Simulation summary

- ordered Ge0.5Si0.5O2 [P321]: PBEsol heat of formation -2.27 eV per atom